First-principles data

| Compound | Symmetry | Theory | Remark | Bulk modulus [GPa] |
|---|---|---|---|---|
| RbInBr2 | No. 15 | MACE-MPA-0 (machine-learned potential) | doubtful: it relaxed to a cell whose proportions differ from the given one's by over 8% | 10 |